Simulation summary

TaMo3S7Te in P3m1 by rev-vdW-DF2 => D(E) averaged from about 0.4 eV below to about 0.4 eV above EF 0.249 states/eV per atom